Computed values

At the DFT (PBE) level, Mg4MnO5 [R-3m] (-1.6% uniaxial strain along [0001]) shows a magnetic moment of 0.50 μB/atom.

At the PET-MAD-S 1.6 (machine-learned potential) level, KWO3 [Pm-3m] shows a volume of 12.1 Å³/atom.

At the HSE06@PBE level, a 2D slab of indium monoselenide (biaxially strained in plane by +1.5%) shows an ionization potential of 6.31 eV.

At the WC level, B1 hafnium carbide shows a density of states within about 0.2 eV of the Fermi level of 0.142 states/eV per atom.